* Sb2Se3 (#164): HSE06+D3(BJ) calculated E_gap 0.24 eV [expt.: Sb2Se3 (phase not stated): band gap 1.2 eV (direct, approximate)]